{"formula": "GeH3Rb", "sg": "P21/m, no. 11", "xc": "r2SCAN", "Raman shift of the strongest line from 1500 to 3000 cm⁻¹ [cm⁻¹]": 1791, "Raman scattering efficiency of the strongest peak in the 1500–3000 cm⁻¹ range [10⁻⁹ per cm and steradian]": 984.8, "Raman efficiency summed over all non-longitudinal modes between 1500 and 3000 cm⁻¹ [10⁻⁹ per cm and steradian]": 1802.6, "fraction of the full spectrum's integrated Raman intensity due to the strongest line from 1500 to 3000 cm⁻¹ [%]": 30}
{"formula": "BH3Li", "sg": "C2/m, no. 12", "case": "window: 1500 3000", "xc": "PBEsol", "Raman shift of the strongest line from 1500 to 3000 cm⁻¹ [cm⁻¹]": 2262, "Raman scattering efficiency of the strongest peak in the 1500–3000 cm⁻¹ range [10⁻⁹ per cm and steradian]": 763.6, "Raman efficiency summed over all non-longitudinal modes between 1500 and 3000 cm⁻¹ [10⁻⁹ per cm and steradian]": 1041.3, "fraction of the full spectrum's integrated Raman intensity due to the strongest line from 1500 to 3000 cm⁻¹ [%]": 56, "highest zone-centre vibrational wavenumber excluding the longitudinal-optical (LO) shift [cm⁻¹]": 2303}